Calculated properties

a mean-field microkinetic model on rev-vdW-DF2 (worse than guessing on published processes) predicts that a two-step thermal ALD cycle Cu(hfac)(cod) → H$_2$ depositing Cu on Cu(111) (doses: 10 Pa for 2 s then 100 Pa for 10 s, with 5 s purges, cod: 1,5-cyclooctadiene, hfac: hexafluoroacetylacetonate) (remark: this model missed its lab check; the precursor already loosens a ligand as it lands; the model has no sink for the precursor's carbon, so any that stays limits growth; self-limited growth) has a net number of Cu atoms deposited per unit area per cycle at 100 °C of 2.2 atoms/nm² and a net number of Cu atoms deposited per unit area per cycle at 400 °C of 2.9 atoms/nm².